{"formula": "scandium trialuminide", "sg": "#221", "case": "interstitial Br (Br_i), lowest-energy site, kick-out configuration: Br on Al site with the Al atom ejected, Br coordinated by 9 Al and 4 Sc, host Al off lattice sites", "xc": "DFT (r2SCAN)", "remark": "rough, from a coarse k-mesh", "relaxation volume ΔV_rel [Å3]": 37.2}
{"formula": "zincblende gallium monoarsenide", "case": "Se-H pair (Se_As–H_i), most stable configuration of each charge state", "xc": "DD-r2SCAN", "relaxation volume of the defect with charge 0 [Å3]": 7.5, "slope of the defect formation energy versus biaxial strain in the (001) plane (tensile positive) for charge state 0 [meV/%]": -40, "minimum ∂E_form/∂ε over orientations, uniaxial tension along [110] with lateral relaxation, charge state 0 [meV/%]": -27, "strain sensitivity of the defect formation energy under [110] uniaxial tensile stress, signed maximum over orientations (q = 0) [meV/%]": -13}
{"formula": "zincblende gallium monophosphide", "case": "Si-Te pair (Si_Ga–Te_P), most stable configuration of each charge state", "xc": "DFT (r2SCAN)", "remark": "the pair may not be bound; not checked against measurements", "charge-state +2 relaxation volume, Fermi level pinned to the valence band edge [Å3]": 15.6, "relaxation volume in charge state +2 with the Fermi level at the conduction band minimum [Å3]": 9.5, "∂E^f/∂ε_biax, (001) plane, tensile ε > 0, q = +2, E_F = VBM [meV/%]": -98, "dE_f/dε for uniaxial stress ∥ [110] (ε > 0 in tension, q = +2, E_F = E_VBM, min. over orientations) [meV/%]": -52, "formation energy change per unit tensile strain under [110] uniaxial stress, highest value over orientations, q = +2, E_F at the valence band maximum [meV/%]": -45}
{"formula": "monoclinic HfO2", "sg": "P21/c", "case": "F on O's site next to In on Hf's site, in its lowest form at each charge", "xc": "hybrid DFT (HSE06)", "remark": "not checked against measurements", "charge-state +1 relaxation volume, Fermi level pinned to the valence band edge [Å3]": 3.6, "relaxation volume in charge state +1 with the Fermi level at the conduction band minimum [Å3]": 3.7}
{"formula": "elemental silicon-I", "case": "Ga-Te pair (Ga_Si–Te_Si), most stable configuration of each charge state", "xc": "DD-r2SCAN", "charge-state +1 relaxation volume, Fermi level pinned to the valence band edge [Å3]": 15.8, "relaxation volume in charge state +1 with the Fermi level at the conduction band minimum [Å3]": 13.0, "∂E^f/∂ε_biax, (001) plane, tensile ε > 0, q = +1, E_F = VBM [meV/%]": -123, "dE_f/dε for uniaxial stress ∥ [110] (ε > 0 in tension, q = +1, E_F = E_VBM, min. over orientations) [meV/%]": -60, "formation energy change per unit tensile strain under [110] uniaxial stress, highest value over orientations, q = +1, E_F at the valence band maximum [meV/%]": -56}
{"formula": "4H-carborundum", "case": "As-vacancy pair (As_Si–V_Si), most stable configuration of each charge state", "xc": "DD-r2SCAN", "remark": "not checked against measurements", "charge-state -3 relaxation volume, Fermi level pinned to the valence band edge [Å3]": 7.3, "relaxation volume in charge state -3 with the Fermi level at the conduction band minimum [Å3]": 5.8, "∂E^f/∂ε_biax, (001) plane, tensile ε > 0, q = -3, E_F = VBM [meV/%]": -120, "dE_f/dε for uniaxial stress ∥ [100] (ε > 0 in tension, q = -3, E_F = E_VBM, min. over orientations) [meV/%]": -52, "formation energy change per unit tensile strain under [100] uniaxial stress, highest value over orientations, q = -3, E_F at the valence band maximum [meV/%]": -46}
{"formula": "dititanium nitride", "sg": "#136", "case": "Br trapped at a vacancy of Ti, Br coordinated by 4 N and 5 Ti", "xc": "DFT (r2SCAN)", "remark": "rough, from a coarse k-mesh", "relaxation volume ΔV_rel [Å3]": 9.1}
{"formula": "bixbyite diindium trioxide", "sg": "#206", "case": "Ga-Ga pair (Ga_In–Ga_In), most stable configuration of each charge state", "xc": "DFT (r2SCAN)", "remark": "the pair may not be bound; not checked against measurements", "relaxation volume of the defect with charge 0 [Å3]": -16.5, "lower bound over defect orientations of the formation energy change per unit tensile biaxial strain in the (001) plane, defect charge 0 [meV/%]": 163, "upper bound over defect orientations of the formation energy change per unit tensile biaxial strain in the (001) plane, defect charge 0 [meV/%]": 189, "minimum ∂E_form/∂ε over orientations, uniaxial tension along [110] with lateral relaxation, charge state 0 [meV/%]": 32, "strain sensitivity of the defect formation energy under [110] uniaxial tensile stress, signed maximum over orientations (q = 0) [meV/%]": 78}
{"formula": "zincblende cadmium(II) telluride", "case": "Cd vacancy (V_Cd), most stable configuration of each charge state", "xc": "hybrid DFT (HSE06)", "remark": "not checked against measurements", "relaxation volume of the defect with charge 0 [Å3]": -5.8, "lower bound over defect orientations of the formation energy change per unit tensile biaxial strain in the (001) plane, defect charge 0 [meV/%]": -16, "upper bound over defect orientations of the formation energy change per unit tensile biaxial strain in the (001) plane, defect charge 0 [meV/%]": 62, "minimum ∂E_form/∂ε over orientations, uniaxial tension along [110] with lateral relaxation, charge state 0 [meV/%]": -8, "strain sensitivity of the defect formation energy under [110] uniaxial tensile stress, signed maximum over orientations (q = 0) [meV/%]": 46}
{"formula": "moly disilicide", "sg": "#139", "case": "O trapped at a vacancy of Si, O coordinated by 2 Si and 1 Mo", "xc": "DFT (r2SCAN)", "remark": "rough, from a coarse k-mesh", "relaxation volume ΔV_rel [Å3]": 1.6}
{"formula": "alpha-aluminum(III) oxide", "case": "interstitial C (C_i), at the global minimum of its migration energy profile", "xc": "DFT-PBEsol", "remark": "depends on the cell's size; a rival form or path lies close; not checked against measurements", "charge-state +4 relaxation volume, Fermi level pinned to the valence band edge [Å3]": 13.2, "relaxation volume in charge state +4 with the Fermi level at the conduction band minimum [Å3]": 46.0}
{"formula": "trinickel aluminide", "sg": "#221", "case": "S interstitial migration, highest-energy transition state of 3D migration, S with 5 Ni and 2 Al neighbors, host Ni off-site", "xc": "DFT (r2SCAN)", "remark": "run without spin, though r2SCAN would give the crystal moments; rough, from a coarse k-mesh", "relaxation volume ΔV_rel [Å3]": 21.1}
{"formula": "rutile tin(IV) oxide", "case": "F-Ga pair (F_O–Ga_Sn), most stable configuration of each charge state", "xc": "DD-r2SCAN", "remark": "not checked against measurements", "charge-state +1 relaxation volume, Fermi level pinned to the valence band edge [Å3]": -2.6, "relaxation volume in charge state +1 with the Fermi level at the conduction band minimum [Å3]": 6.0}
{"formula": "hafnium zirconate", "sg": "#7", "case": "Ta-Y pair (Ta_Hf–Y_Zr), ordered alloy, lowest-energy configuration for each charge state", "xc": "DFT (r2SCAN)", "remark": "not checked against measurements", "charge-state -1 relaxation volume, Fermi level pinned to the valence band edge [Å3]": 5.2, "relaxation volume in charge state -1 with the Fermi level at the conduction band minimum [Å3]": 3.2}
{"formula": "anatase titanium(IV) oxide", "sg": "#141", "case": "interstitial La (La_i), at the global minimum of its migration energy profile", "xc": "hybrid DFT (HSE06)", "remark": "a rival form or path lies close; not checked against measurements", "charge-state +3 relaxation volume, Fermi level pinned to the valence band edge [Å3]": 40.0, "relaxation volume in charge state +3 with the Fermi level at the conduction band minimum [Å3]": 39.3}
{"formula": "beta-Ga2O3", "sg": "C2/m", "case": "N on O's site next to interstitial Ga, in its lowest form at each charge", "xc": "DFT (r2SCAN)", "remark": "not checked against measurements", "charge-state +2 relaxation volume, Fermi level pinned to the valence band edge [Å3]": 16.6, "relaxation volume in charge state +2 with the Fermi level at the conduction band minimum [Å3]": 31.1, "∂E^f/∂ε_biax, (001) plane, tensile ε > 0, q = +2, E_F = VBM [meV/%]": -219, "strain coefficient of the formation energy for uniaxial stress along [100], tension positive, charge state q = +2, E_F = VBM [meV/%]": -109}
{"formula": "B3 aluminium arsenide", "case": "Ni on the Al site (Ni_Al), most stable configuration of each charge state", "xc": "hybrid DFT (HSE06)", "remark": "not checked against measurements", "relaxation volume of the defect with charge 0 [Å3]": -5.0, "slope of the defect formation energy versus biaxial strain in the (001) plane (tensile positive) for charge state 0 [meV/%]": 25, "strain coefficient of the formation energy for uniaxial stress along [110], tension positive, charge state q = 0 [meV/%]": 12}
{"formula": "vanadium aluminium carbide", "sg": "#194", "case": "N trapped at a vacancy of V, N coordinated by 3 Al and 2 V", "xc": "DFT (r2SCAN)", "remark": "rough, from a coarse k-mesh", "relaxation volume ΔV_rel [Å3]": 2.6}
{"formula": "α-quartz silicon(IV) oxide", "case": "Mg-Mg pair (Mg_Si–Mg_Si), most stable configuration of each charge state", "xc": "hybrid DFT (HSE06)", "remark": "depends on the cell's size; not checked against measurements", "relaxation volume of the defect with charge 0 [Å3]": 21.1, "slope of the defect formation energy versus biaxial strain in the (001) plane (tensile positive) for charge state 0 [meV/%]": -77, "minimum ∂E_form/∂ε over orientations, uniaxial tension along [100] with lateral relaxation, charge state 0 [meV/%]": -90, "strain sensitivity of the defect formation energy under [100] uniaxial tensile stress, signed maximum over orientations (q = 0) [meV/%]": 30}
{"formula": "fluorite calcium difluoride", "case": "interstitial Ge (Ge_i), at the global minimum of its migration energy profile", "xc": "DFT (r2SCAN)", "remark": "depends on the cell's size; not checked against measurements", "charge-state +2 relaxation volume, Fermi level pinned to the valence band edge [Å3]": 23.0, "relaxation volume in charge state +2 with the Fermi level at the conduction band minimum [Å3]": 44.5}
{"formula": "magnesium monoxide", "sg": "#225", "case": "Al-B pair (Al_Mg–B_Mg), most stable configuration of each charge state", "xc": "hybrid DFT (HSE06)", "remark": "not checked against measurements", "charge-state +2 relaxation volume, Fermi level pinned to the valence band edge [Å3]": 0.0, "relaxation volume in charge state +2 with the Fermi level at the conduction band minimum [Å3]": 20.6, "minimum dE_f/dε over defect orientations for biaxial tensile strain in the (001) plane, q = +2, E_F at the VBM [meV/%]": -6, "(dE_f/dε_∥)_max over orientations, (001) biaxial strain, tension positive, q = +2, E_F = E_VBM [meV/%]": 12, "dE_f/dε for uniaxial stress ∥ [110] (ε > 0 in tension, q = +2, E_F = E_VBM, min. over orientations) [meV/%]": -29, "formation energy change per unit tensile strain under [110] uniaxial stress, highest value over orientations, q = +2, E_F at the valence band maximum [meV/%]": 40}
{"formula": "rhombohedral lanthanum aluminium oxide", "sg": "#167", "case": "Zn on the Al site (Zn_Al), most stable configuration of each charge state", "xc": "hybrid DFT (HSE06)", "remark": "rough, as the host's stress is far from linear; not checked against measurements", "relaxation volume of the defect with charge 0 [Å3]": 9.1}
{"formula": "monoclinic zirconium(IV) oxide", "case": "Sr-vacancy pair (Sr_Zr–V_O), most stable configuration of each charge state", "xc": "hybrid DFT (HSE06)", "remark": "not checked against measurements", "charge-state -1 relaxation volume, Fermi level pinned to the valence band edge [Å3]": 7.8, "relaxation volume in charge state -1 with the Fermi level at the conduction band minimum [Å3]": 8.3}
{"formula": "hafnium diboride", "sg": "#191", "case": "F interstitial migration, highest saddle point along the three-dimensional migration path, F with 2 B in its first coordination shell", "xc": "DFT (r2SCAN)", "remark": "rough, from a coarse k-mesh", "relaxation volume ΔV_rel [Å3]": 13.9}